First-principles data

crystal & case & theory & remark & result \\
\hline
bare RuAl(110) & Mo atom (bonded to 2 O and 2 Cl, and to 2 Ru and Al of the surface) of intact adsorbed MoO2Cl2, coverage 1.00 per nm² & r2SCAN+rVV10 & partly dissociated, with a bond stretched by over 18%; at best metastable, as a reacted form is lower & shortest Mo-O bond distance 1.67 Å; maximum Mo–O bond length 1.95 Å; shortest Mo-Cl bond distance 2.40 Å; maximum Mo–Cl bond length 2.78 Å; shortest adsorbate–surface Mo–Ru distance 2.50 Å; d$_{max}$(Mo–Ru_surf) 2.73 Å \\
Mo(110)-(2×1) with 0.5 ML of O in threefold hollow sites & surface Mo atom (bonded to 2 O and 10 Mo, and to N of the adsorbate; 1.1 Å below the adsorbate-free surface's top heavy atom) beside the adsorbed product of the step N2H4 → NHNH2* + H* (N2H4 dissociates at a bond to H), coverage 0.89 per nm² & r2SCAN+rVV10 & the product may have lower forms & shortest Mo-O bond distance 2.05 Å; maximum Mo–O bond length 2.10 Å; Mo-Mo bond length (min) 2.63 Å; maximum bond distance r$_{max}$(Mo–Mo) 3.17 Å; length of the Mo-N bond to the adsorbed species 2.16 Å \\
clean MgO(100) surface & Mo atom (bonded to 2 O and 2 Cl, and to O of the surface) of intact adsorbed MoO2Cl2, coverage 0.71 per nm² & r2SCAN+rVV10 & a bond of the surface opens & shortest Mo-O bond distance 1.71 Å; maximum Mo–O bond length 1.72 Å; shortest Mo-Cl bond distance 2.31 Å; maximum Mo–Cl bond length 2.45 Å; molybdenum–oxygen bond distance to the surface 1.97 Å; height above the topmost non-hydrogen atom of the adsorbate-free surface 2.4 Å \\
clean AlN(10$\bar{1}$0) surface & Mo atom (in ClMoO2; bonded to 2 O and Cl, and to N of the surface) of the adsorbed product of the step MoO2Cl2 → MoO2Cl* + Cl*, coverage 1.08 per nm² & r2SCAN+rVV10 & the product may have lower forms & shortest Mo-O bond distance 1.67 Å; maximum Mo–O bond length 1.83 Å; d_Mo-Cl 2.28 Å; molybdenum–nitrogen bond distance to the surface 1.83 Å; height above the topmost non-hydrogen atom of the adsorbate-free surface 1.9 Å \\
bare SnO$_2$ rutile (110) surface & Mo atom (in ClMoO2; bonded to 2 O and Cl, and to 3 O of the surface) of the adsorbed product of the step MoO2Cl2 → MoO2Cl* + Cl*, coverage 0.78 per nm² & r2SCAN+rVV10 & the product may have lower forms & shortest Mo-O bond distance 1.66 Å; maximum Mo–O bond length 1.79 Å; d_Mo-Cl 2.48 Å; shortest adsorbate–surface Mo–O distance 1.93 Å; d$_{max}$(Mo–O_surf) 2.45 Å; height above the topmost non-hydrogen atom of the adsorbate-free surface 0.9 Å \\
bare Ru(0001) & Mo atom (in MoO2; bonded to 2 O, and to 2 Ru of the surface) of the adsorbed product of the step MoO2Cl* → MoO2* + Cl* (earlier: MoO2Cl2 dissociates at its bond to Cl), coverage 0.99 per nm² & r2SCAN+rVV10 & the product may have lower forms & shortest Mo-O bond distance 1.70 Å; maximum Mo–O bond length 1.81 Å; shortest adsorbate–surface Mo–Ru distance 2.50 Å; d$_{max}$(Mo–Ru_surf) 2.52 Å; height above the topmost non-hydrogen atom of the adsorbate-free surface 2.0 Å \\
Si(100)-(2×1), with one Cl on each dimer atom & Mo atom (in Cl2MoO2; bonded to 2 O and 2 Cl, and to Cl of the surface) of reacted MoO2Cl2 (turned into Cl3MoO2 (with Cl from the slab, on Si)), coverage 0.85 per nm² & r2SCAN+rVV10 & other products may be lower & shortest Mo-O bond distance 1.65 Å; maximum Mo–O bond length 1.87 Å; shortest Mo-Cl bond distance 2.29 Å; maximum Mo–Cl bond length 2.37 Å; molybdenum–chlorine bond distance to the surface 2.26 Å; height above the topmost non-hydrogen atom of the adsorbate-free surface 1.1 Å \\
SiO$_2$(101) (α-cristobalite, single SiOH: 4.9 nm⁻²) & Mo atom (in Cl2HMoO2; bonded to 2 O and 2 Cl, and to O of the surface) of the adsorbed product of the step O-MoOCl3* + H2O → O-MoOCl2(OH)* + HCl (earlier: MoOCl4 binds at O-H and loses Cl as HCl), coverage 0.61 per nm² & r2SCAN+rVV10 & the product may have lower forms & shortest Mo-O bond distance 1.65 Å; maximum Mo–O bond length 1.83 Å; shortest Mo-Cl bond distance 2.36 Å; maximum Mo–Cl bond length 2.38 Å; molybdenum–oxygen bond distance to the surface 1.88 Å; height above the topmost non-hydrogen atom of the adsorbate-free surface 1.6 Å \\